First-principles data

Au2In(100) surface (Cmc2_1), film 8.8 angstroms in thickness; r²SCAN-L (remark: doubtful: the cells may differ in a second way, such as a distortion that only some of them made, so their differences needn't come from the stated change); electronic DOS in a window of about ±0.2 eV centered on the Fermi energy 0.396 states/eV per atom
Y4ScSb5, (100) film, ~14 Å slab cut parallel to {310} of the cubic parent structure, with Lu occupying the outermost Y sites; hybrid DFT (HSE06); electronic DOS in a window of about ±0.2 eV centered on the Fermi energy 0.096 states/eV per atom
Ti3CN2(010) surface (Cmcm), film 12.7 angstroms in thickness; DFT (r2SCAN); electronic DOS in a window of about ±0.2 eV centered on the Fermi energy 0.358 states/eV per atom
Zr4AuGaN2 (P-6m2), (11-20) surface, 4.9 Å film; DFT (r2SCAN); electronic DOS in a window of about ±0.2 eV centered on the Fermi energy 0.606 states/eV per atom